## monoclinic SnWS2Te2 (Cm, monoclinic), Sb atom occupying a Te lattice site (Sb_Te) (9-fold site), 1 in 12
rev-vdW-DF2 results
remark: doubtful: it includes the strain energy of another functional's geometry
substitution energy E_sub: 0.30 eV

## cubic niobium-three-tin, Mo atom occupying a Sn lattice site (Mo_Sn), 1 in 8
r²SCAN results
substitution energy E_sub: 0.39 eV